rock-salt zirconium nitride was studied in WC, where its density of states within about 0.2 eV of the Fermi level equals 0.330 states/eV per atom and its mean Fermi velocity equals 10.24 10⁵ m/s.

Within DFT (LDA), AlCu in P-1 (-1% uniaxial strain along [001]) is found to have a density of states within about 0.2 eV of the Fermi level of 0.212 states/eV per atom.

Within DFT (LDA), ordered In0.25Ga0.75Sb0.75As0.25 in P3m1 is found to have a density of states within about 0.2 eV of the Fermi level of 0.057 states/eV per atom.

Within DFT-r2SCAN, HfWO4 (hafnium tungsten oxide) in Cmmm (under biaxial strain of -1.5% in the (001) plane, other dimensions fixed) is found to have a density of states within about 0.2 eV of the Fermi level of 0.707 states/eV per atom, an energy relative to the unstrained cell of 9.477 meV/atom and a mean in-plane stress, positive in tension of -8.799 GPa.

Within LDA (VWN), the Pd-Pt-Ni compound PdPtNi2 in P2/m is found to have a density of states within about 0.2 eV of the Fermi level of 1.704 states/eV per atom, a mean Fermi velocity of 2.452 10⁵ m/s, a spin polarisation near the Fermi level of -67.91 % and a largest spin moment on one atom of 0.828 μB.

Within DFT-PBEsol, PbZnTe2 in R-3m (on the lattice of SnZnTe2) is found to have a density of states within about 0.2 eV of the Fermi level of 0.178 states/eV per atom and a mean Fermi velocity of 6.173 10⁵ m/s.

Within DFT (LDA), NbVN2 in Pmm2 is found to have a density of states within about 0.2 eV of the Fermi level of 0.141 states/eV per atom.

Within DFT-r2SCAN, SnZnO2 (tin zinc oxide) in P-6m2 (lattice parameters set to CuZnO2 values) is found to have a density of states within about 0.2 eV of the Fermi level of 0.197 states/eV per atom and a mean Fermi velocity of 5.653 10⁵ m/s.

Within DFT-PBEsol, TaMg in Pm-3m is found to have a density of states within about 0.2 eV of the Fermi level of 0.997 states/eV per atom.

Within DFT-PBEsol, Bi3AlN4 (bismuth aluminum nitride) in P-43m is found to have a density of states within about 0.2 eV of the Fermi level of 0.389 states/eV per atom.

Within LAK, ReS2Se2V in P3m1 is found to have a density of states within about 0.2 eV of the Fermi level of 0.746 states/eV per atom.

La2CuTiSe6 (lanthanum copper titanium selenide) in Fm-3m was studied in RPBE, where its density of states within about 0.2 eV of the Fermi level equals 0.341 states/eV per atom.

Within DFT-PBEsol, ordered Hf0.5Zr0.5Mo2 in F-43m is found to have a density of states within about 0.2 eV of the Fermi level of 0.541 states/eV per atom.

Within MS2, Heusler AlRu2Ta (at a pressure of 10 GPa) is found to have a density of states within about 0.2 eV of the Fermi level of 0.034 states/eV per atom.

Cs2AuTlI6 in P4/mmm (at 8 GPa) was studied in PW91 (remark: doubtful), where its density of states within about 0.2 eV of the Fermi level equals 0.177 states/eV per atom.

Within DFT (LDA), SnC6 in P6/mmm is found to have a density of states within about 0.2 eV of the Fermi level of 0.251 states/eV per atom.

TiWSi4 (titanium tungsten silicide) in Amm2 (under biaxial strain of -3.6% in the (001) plane, other dimensions fixed) was studied in DFT-r2SCAN, where its density of states within about 0.2 eV of the Fermi level equals 0.520 states/eV per atom and its mean in-plane stress, positive in tension equals -16.35 GPa.

α-tungsten monoboride in I4_1/amd (+0.8% equibiaxial strain in (001)) was studied in DFT-r2SCAN, where its density of states within about 0.2 eV of the Fermi level equals 0.282 states/eV per atom, its energy relative to the unstrained cell equals 2.399 meV/atom and its mean in-plane stress, positive in tension equals 5.001 GPa.

A two-dimensional structure of ClNW was studied in DFT-PBE, where its density of states within about 0.2 eV of the Fermi level equals 0.494 states/eV per atom.

Within DFT-PBEsol, the Ti-Ta-Nb-Ru compound TiTaNbRu3 in Amm2 (under biaxial strain of -3.6% in the (010) plane, other dimensions fixed) is found to have a density of states within about 0.2 eV of the Fermi level of 0.741 states/eV per atom, an energy relative to the unstrained cell of 78.37 meV/atom and a mean in-plane stress, positive in tension of -24.58 GPa.

the Mo-Ru compound MoRu9 in P-6m2 was studied in DFT-PBE, where its density of states within about 0.2 eV of the Fermi level equals 0.865 states/eV per atom.

Within DFT-r2SCAN, NbPtTe4 in P2/m (at 3 GPa) is found to have a density of states within about 0.2 eV of the Fermi level of 0.606 states/eV per atom.

BaLaZr2O6 in Fm-3m was studied in DFT-PBEsol (remark: doubtful), where its density of states within about 0.2 eV of the Fermi level equals 0.365 states/eV per atom.

Ti2CrN3 in P-3m1 was studied in DFT-PBEsol, where its density of states within about 0.2 eV of the Fermi level equals 0.483 states/eV per atom, its spin polarisation near the Fermi level equals 15.53 % and its largest spin moment on one atom equals 1.781 μB.

the Ti-Co-Ni-Al compound TiCoNi2Al2 in Amm2 (+1.6% uniaxial deformation along [010]) was studied in r²SCAN+rVV10, where its density of states within about 0.2 eV of the Fermi level equals 0.652 states/eV per atom.

Within revTPSS, the Nb-V-In compound NbV2In in Ama2 (under biaxial strain of +1.5% in the (001) plane, other dimensions fixed) is found to have a density of states within about 0.2 eV of the Fermi level of 1.329 states/eV per atom.

AgIn in P4/mmm (+3% biaxial strain in the (110) plane) was studied in DFT (LDA), where its density of states within about 0.2 eV of the Fermi level equals 0.330 states/eV per atom, its mean Fermi velocity equals 12.31 10⁵ m/s, its energy relative to the unstrained cell equals 9.114 meV/atom and its mean in-plane stress, positive in tension equals 2.470 GPa.

Within DFT (LDA), BaSrZrNbO6 in P4mm (+1.2% biaxial strain in the (100) plane) is found to have a density of states within about 0.2 eV of the Fermi level of 0.229 states/eV per atom.

RuMnO4 in Cmmm was studied in DFT-r2SCAN (remark: doubtful), where its density of states within about 0.2 eV of the Fermi level equals 0.303 states/eV per atom, its spin polarisation near the Fermi level equals 72.04 % and its largest spin moment on one atom equals 2.975 μB.

AsCdClPb in P3m1 (at a pressure of 4.5 GPa) was studied in DFT-r2SCAN, where its density of states within about 0.2 eV of the Fermi level equals 0.172 states/eV per atom.

Ba2VRuO6 (barium vanadium ruthenium oxide) in P4/mmm was studied in DFT-PBE, where its density of states within about 0.2 eV of the Fermi level equals 0.340 states/eV per atom and its largest spin moment on one atom equals 0.750 μB.

Within AM05+SOC, the Na-Bi compound NaBi2 in Fd-3m (remark: doubtful: the k-mesh, or the interpolation on it, may be too coarse) is found to have a density of states within about 0.2 eV of the Fermi level of 0.516 states/eV per atom.